Simulation summary

A sheet of Ge2S3Te was studied in TASK (remark: doubtful), where its work function equals 5.08 eV.
A Sb dopant on a Se site (Sb_Se) in AlGa3SeTe5 (space group Cm) (1 in every 5 substituted) was studied in MACE-MPA-0 (machine-learned potential), where its substitutional energy equals 1.42 eV.
Within MACE-MPA-0 (machine-learned potential), the (10-10) surface plane of Ni-Cu-Al compound NiCuAl4 (space group P-3m1) (film thickness 7.3 Å) is found to have a surface energy σ of 1.02 J m⁻².
Within GGA-PBEsol, the (010) surface plane of gadolinium ruthenium boride (GdRu2B2) (space group Fddd) (film thickness 6.7 Å) is found to have a magnetic moment per atom of 1.41 Bohr magnetons per atom.
rubidium lithium titanium chloride (Rb2LiTiCl6) (space group P-3m1) was studied in r²SCAN, where its lattice constant a equals 7.075 Å and its length of lattice vector c equals 5.983 Å.
Within r²SCAN, MnPd4Cu3Ni (space group Fmm2) is found to have a magnetic moment per atom of 0.60 Bohr magnetons per atom.
A neutral missing La atom (v_La) (site 1 of 2) in strontium lanthanum zirconium oxide (SrLa2ZrO6) (space group R3) (70-atom supercell) was studied in r²SCAN+D3(BJ), where its total spin magnetic moment of the cell equals 3 μ_B and its largest on-site spin moment equals 0.588 μ_B.
Within GGA-PBEsol, the (110) surface of NbRhCuIn (space group F-43m) (6.7 Å film) is found to have a surface energy σ of 1.84 J m⁻².
As substituting for N (3-fold site) in HgCN2 (space group P21/c) (1 in 16) was studied in rMS-RPBEl, where its calculated largest Eg near the Fermi energy equals 1.868 eV and its calculated HOMO-LUMO gap equals 1.868 eV.
Zn4CdS3Se2 (space group I-4m2) was studied in GGA-PBEsol, where its Debye temperature from elastic constants equals 286.1 K.
S substituting for O (site 1 of 3) in YCrO4F (space group C2/m) (1 in 16) was studied in GGA-PBEsol, where its substitutional energy equals 2.92 eV.
yttrium hafnium nitride (YHf2N3) (space group P-3m1) was studied in HSE (remark: doubtful: it includes the strain energy of another functional's geometry), where its ΔEf equals -1.82 eV/atom.
Within HISS, the Zr-Au-Bi compound Zr6AuBi2 (space group P31m) is found to have a density of electronic states g(E) within roughly 0.4 eV on either side of the Fermi level of 0.485 states/eV per atom.
Within LDA, the (001) surface plane of In4GeS3 (space group Pmmn) (film thickness 8.5 Å) is found to have a work function of 4.59 eV.
the Mn-Ga-Al compound Mn3Ga2Al2 (space group C2/m) was studied in N12, where its magnetic moment per atom equals 0.98 Bohr magnetons per atom.
Within mBJ, Bi3Sr2Ba2LiO12 (space group Fmmm) is found to have a calculated band gap of 1.97 eV.
Within SevenNet-l3i5 (machine-learned potential), neutral interstitial H (H_i) in ZrKCs2OF5 (space group I4mm) (30-atom cell, μi = μi(pure element)) is found to have an energy of formation of 0.29 eV.
Within MACE-MPA-0 (machine-learned potential), barium tantalum oxide (Ba3Ta4O12) (space group Im-3m) is found to have an incompressibility of 174 GPa.
the Sc-Mn-Ir-Sn compound Sc3Mn2IrSn3 (space group Amm2) was studied in PET-OMat-S (machine-learned potential), where its volume equals 20.0 Å3/atom.
The (110) surface plane of Mg-Sc-Rh compound Mg4ScRh5 (space group P4/mmm) (film thickness 6.6 Å) was studied in LDA (remark: doubtful: it includes the strain energy of another functional's geometry), where its surface energy σ equals 2.05 J m⁻².
Within v2-sregTM, the Y-Rh-Au compound Y2Rh3Au (space group R-3m) is found to have a density of electronic states g(E) within roughly 0.4 eV on either side of the Fermi level of 0.794 states/eV per atom.
A neutral missing Sn atom (v_Sn) (site 2 of 2) in magnesium lead tin selenide (MgPbSn4Se6) (space group P2/m) (24-atom cell, μi = μi(pure element)) was studied in r²SCAN, where its energy of formation equals 0.46 eV.
Ba2SnTe3 (space group C2/c) was studied in PET-OMAD-S (machine-learned potential) (remark: without LO-TO splitting), where its highest-frequency Γ mode without LO–TO splitting equals 115 cm^-1.
Within HSE, a Cl dopant on an O site (Cl_O) (site 1 of 4) in lanthanum lutetium niobium oxide (LaLuNb2O8) (space group P2) (1 in every 16 substituted) (remark: doubtful: the cells may differ in a second way, such as a distortion that only some of them made, so their differences needn't come from the stated change) is found to have an average nearest-neighbor distance at the doped site of 2.448 Å and a relative change in volume per atom of 11.01 %.